crystal	space group	system	method	result	measured
CaF2	Fm-3m	+1.5% biaxial strain in the (110) plane	HSE03	computed direct band gap 9.177 eV; mh* (harmonic average over directions) 1.946 m_e	unstrained CaF2 (fluorite, Fm-3m): smallest direct gap 11.7 eV (single crystal, Γ15-Γ1 interband transition, above exciton peak, reflection spectra)
C2BrNO	P-1	on the lattice of C2ClNO	r2SCAN50	computed band gap 6.75 eV	-
AlF8Nb	Amm2	-	GW (G0W0@PBEsol)	reflectivity at 589 nm 2.949 %; optical constant n at 589 nm 1.415; k (589 nm) 0.000; optical constant n at 193 nm 1.476; k (193 nm) 0.000	-
SnTi2	P63/mmc	+2.4% shear deformation between [1-100] and [0001]	hybrid DFT (HSE06)	elastic strain energy 2.058 meV per atom; tangential stress 1.509 GPa	-
BrCs2F6Fe	I4/mmm	FM state	mTASK	max. atomic spin moment ms 4.377 μB	-
Co7Fe2	P-62m	-	optPBE-vdW	magnetic moment 1.74 μ_B/atom	-
ordered Cd0.5Zn0.5Se	P4/mmm	-	DFT (LDA)	electronic density of states near the Fermi level (within about 0.2 eV) 0.316 states/eV per atom; average vF 4.523 10⁵ m/s	-
AuCu3Sn6	R-3m	constrained to the Pd3AuSn6 lattice	HSEsol	electronic density of states near the Fermi level (within about 0.2 eV) 0.369 states/eV per atom	-